{"formula": "B substituting for Si at the Si(111)/SiO2 interface (abrupt model)", "case": "1.95×10¹⁴ atoms/cm²", "xc": "DFT-HSE06", "remark": "energies inside the insulator are largely the cost of charging the slab; an idealized interface; this method failed its lab check", "E(Si site, interior of Si) − E(main interface site) [eV]": 0.42, "substitutional impurity energy in the second atomic plane of silicon, referenced to the principal interface site [eV]": 0.00}
{"formula": "Sn in place of Ge or Si at the interface of Si0.5Ge0.5 on Si(001)", "case": "1.69×10¹⁴ per cm²", "xc": "DFT-r2SCAN", "remark": "the alloy is an ordered stand-in", "relative energy (Ge site in bulk-like Si0.5Ge0.5 vs. main interface site) [eV]": 0.02, "relative energy (Si site in bulk-like Si0.5Ge0.5 vs. main interface site) [eV]": 0.01}
{"formula": "P_Ge at the NiGe(001)/Ge(001) interface", "case": "1.03×10¹⁴ atoms/cm²", "xc": "DFT-r2SCAN", "remark": "the contact is strongly strained; an idealized interface; this method failed its lab check", "E(Ge site, interior of Ge) − E(main interface site) [eV]": 1.11, "relative energy (Ge site in the 7th atomic layer of Ge vs. main interface site) [eV]": 0.86, "site energy when replacing a host atom in the third germanium atomic layer, with the main interface site taken as zero [eV]": 0.32, "relative energy E_rel on a lattice site in the 1st atomic plane of Ge (main interface site taken as zero) [eV]": 0.04, "E(Ge site, NiGe atomic layer 3) − E(main interface site) [eV]": 0.04, "energy change on moving the dopant from the main interface site to the Ge site in the sixth atomic layer on the NiGe side [eV]": 0.00}
{"formula": "Hf substituting for Si at the Si(111)/SiO2 interface (abrupt model)", "case": "1.95×10¹⁴ atoms/cm²", "xc": "DFT-r2SCAN", "remark": "a nearly equal site gives another shift; energies inside the oxide are probably several eV too high; a lone dopant may differ; an idealized interface; this method failed its lab check", "E(Si site, interior of Si) − E(main interface site) [eV]": 3.98, "E(Si site, 6th atomic layer of Si) − E(main interface site) [eV]": 3.96, "site energy when replacing a host atom in the third silicon atomic layer, with the main interface site taken as zero [eV]": 3.66, "relative energy E_rel on a lattice site in the 1st atomic plane of Si (main interface site taken as zero) [eV]": 2.32, "interfacial substitutional (Si site) energy offset from the main interface site [eV]": 0.00, "relative energy (Si site in bulk-like SiO2 vs. main interface site) [eV]": 0.67}